Computed values

silicon vacancy (V_Si) near the interface of SiO₂ with (110)-oriented Si₀.₇₅Ge₀.₂₅ coherently strained to silicon, 0.8 Å into Si₀.₇₅Ge₀.₂₅ from interface 2, site bonded to 1 O + 3 Si, EF at the Si₀.₇₅Ge₀.₂₅ VBM, against Si; DFT (r2SCAN) (remark: one site in one model; includes a wider rearrangement of the stack; its rebonding leaves an atom further out short of a bond; not checked against measurements); formation energy, charge state +1 3.31 eV
Ir adatom on N-precovered Ir(111) (5.8 N/nm²), surface cell area 1.03 nm²; RPBE//rev-vdW-DF2 (remark: the same calculation in rev-vdW-DF2 missed its lab check on clean surfaces); E_f vs. bulk Ir 1.80 eV; E_ads − E_ads(clean surface), positive if weaker 0.09 eV
interstitial H near the interface of amorphous Al2O3 on SnO(001), 0.4 Å into the amorphous Al2O3 from interface 1, bonded to 1 O at charge +1, bonded to 1 Sn at charge -1, Fermi level at the VBM of SnO, against H2 molecules; HISS (remark: one site in one model; its depth differs with its charge; not checked against measurements); formation energy, charge state -1 1.19 eV
Co(CH₂CHCH₂)(CO)₂ on the Co/Si-terminated (110) surface of CoSi₂; r2SCAN+rVV10//rev-vdW-DF2 (remark: the same calculation in rev-vdW-DF2 missed its lab check); formation energy taking Co(s), CH₄(g), H₂O(g) and H₂(g) as the reference states 5.60 eV
Al(CH3CH(CH2)CH3)2Cp adsorbed on Al-terminated Ni2Al3(10-11); r2SCAN+rVV10//rev-vdW-DF2 (remark: the same calculation in rev-vdW-DF2 missed its lab check; an adsorbate's ring lies on the surface, and has nearly left its metal); formation energy relative to gas-phase Al(CH₃CH(CH₂)CH₃)2Cp -2.16 eV; E_form (ref. Al(s), CH₄(g), H₂(g)) 10.11 eV
AlH(CH₃)₂I on the (101) face of Al/Cu-terminated θ-CuAl₂; r2SCAN+rVV10//rev-vdW-DF2 (remark: the same calculation in rev-vdW-DF2 missed its lab check; a bond is so stretched that an adsorbate may be little more than its pieces; some starts fell apart, so it may be short-lived); formation energy taking Al(s), CH₄(g), HI(g) and H₂(g) as the reference states -1.65 eV
near-interface Si vacancy in Al₂O₃/Si(001), 4.6 Å into the Si from interface 1, upper (001) face of Si against Al₂O₃, site bonded to 4 Si, EF at the Si VBM, vs. Si; DFT (r2SCAN) (remark: one site in one model; a nearby site is lower; a lower state of another sort isn't counted; not converged with the cell's size; not checked against measurements); formation energy, charge state +1 3.37 eV
SiH₃ on MnP-type RhSi(011) (axes b < a < c), Si termination, precovered with 10.1 F per nm², surface cell area 1.58 nm²; optB88-vdW//rev-vdW-DF2 (remark: the same calculation in rev-vdW-DF2 missed its lab check on clean surfaces; the surface itself rearranges; the layer rearranges into a lower form than its reference; the layer has a lower arrangement that the search missed; may include a further rebuilding of the surface); formation energy relative to SiH₄(g) and H₂(g) -1.22 eV